At the DFT-r2SCAN level, orthorhombic BaMg₂Pt(010) (Cmcm) (outermost layer Ba, subsurface 2 Mg) shows a Δz of surface Ba (positive away from the slab center) of -0.10 Å.
According to DFT-r2SCAN, hexagonal Zr₂N₂Se(0001) (P6₃/mmc) (outermost layer a half layer of Se, subsurface Zr) has a Δz of surface Se (positive away from the slab center) of -0.14 Å.
At the DFT-r2SCAN level, the (001) surface of IrP3O9 (P-1) (ending in half a plane of Ir over O) shows a Δz of surface Ir (positive away from the slab center) of -0.64 Å.
According to r2SCAN+rVV10, hexagonal EuIn₂P₂(0001) (P6₃/mmc) (outermost layer In, subsurface P) has a Δz of surface In (positive away from the slab center) of 0.08 Å.
At the DFT-r2SCAN level, the (100) surface of RuPSe (P21/c) (ending in Se over Ru) shows a Δz of surface Se (positive away from the slab center) of 0.04 Å.
At the DFT-r2SCAN level, the (001) surface of La3AsO3 (C2/m) (ending in O over La) shows a Δz of surface O (positive away from the slab center) of -0.70 Å.
At the DFT-r2SCAN level, the (10-11) surface of AlB2-type CrB2 (P6/mmm) (ending in B over Cr) shows a Δz of surface B (positive away from the slab center) of -0.05 Å.
According to DFT-r2SCAN, the (011) surface of RbCON4H (P-1) (ending in N over N and N) has a Δz of surface N (positive away from the slab center) of -0.26 Å.
According to DFT-r2SCAN, hexagonal Sm₃MnGaS₇(11-20) (P6₃) (outermost layer Sm, subsurface SmS₂) has a Δz of surface Sm (positive away from the slab center) of -0.44 Å.
At the DFT-r2SCAN level, orthorhombic Sc₃PtSi₃(100) (Pnma) (outermost layer Sc, subsurface PtSi) shows a Δz of surface Sc (positive away from the slab center) of 0.03 Å.
According to DFT-r2SCAN, cubic ZnTa₂N₄(100) (Fd-3m) (outermost layer a half layer of Zn, subsurface 2 N) has a Δz of surface Zn (positive away from the slab center) of -0.63 Å.
At the DFT-r2SCAN level, monoclinic Ba₃Ga₁₀GeO₂₀(010) (C2/m) (outermost layer 2 O, subsurface 2 Ga) shows a Δz of surface O (positive away from the slab center) of 0.06 Å.
At the DFT-r2SCAN level, orthorhombic La₂PtCu(010) (Pmc2₁) (outermost layer LaCu, subsurface LaPt) shows a Δz of surface La (positive away from the slab center) of 0.00 Å and a Δz of surface Cu (positive away from the slab center) of -0.36 Å.
According to DFT-r2SCAN, hexagonal TiP(10-11) (P6₃/mmc) (outermost layer a half layer of P, subsurface P and Ti) has a Δz of surface P (positive away from the slab center) of 0.05 Å.
According to DFT-r2SCAN, orthorhombic NdPtGa(001) (Pnma) (outermost layer Ga, subsurface Pt) has a Δz of surface Ga (positive away from the slab center) of -0.04 Å.
According to DFT-r2SCAN, the (0001) surface of Ni3Tl2S2 (R-3m) (ending in half a plane of Tl over S) has a Δz of surface Tl (positive away from the slab center) of 0.22 Å.
At the DFT-r2SCAN level, tetragonal BaZn₂Si₂(001) (I4/mmm) (outermost layer a half layer of Ba, subsurface Si) shows a Δz of surface Ba (positive away from the slab center) of -0.03 Å.
According to DFT-r2SCAN, trigonal Ti₆O(11-22) (P-31c) (outermost layer 3 Ti, subsurface O) has a Δz of surface Ti (positive away from the slab center) of -0.09 Å.
At the DFT-r2SCAN level, tetragonal Ti₄AlBi₂(100) (I4/mcm) (outermost layer Ti, subsurface Bi) shows a Δz of surface Ti (positive away from the slab center) of -0.12 Å.
At the DFT-r2SCAN level, tetragonal Th₂N₂Te(103) (I4/mmm) (outermost layer N, subsurface Th₂Te) shows a Δz of surface N (positive away from the slab center) of -0.10 Å.
At the DFT-r2SCAN level, orthorhombic Y₂TiO₅(001) (outermost layer O, subsurface Y) shows a Δz of surface O (positive away from the slab center) of -0.08 Å.
At the r2SCAN+U level, tetragonal Ca₆MoO₈(101) (I4/mmm) (outermost layer a half layer of Ca, subsurface O) shows a Δz of surface Ca (positive away from the slab center) of -0.21 Å.
At the DFT-r2SCAN level, triclinic Ba₂ZnB₆O₁₂(-113) (P-1) (outermost layer O, subsurface O and O) shows a Δz of surface O (positive away from the slab center) of -0.11 Å.
At the r2SCAN+rVV10 level, monoclinic ordered La₃PTe₁.₅S₀.₅(11-2) (C2/m) (outermost layer 3 La, subsurface P₂Te₃S) shows a Δz of surface La (positive away from the slab center) of -0.18 Å.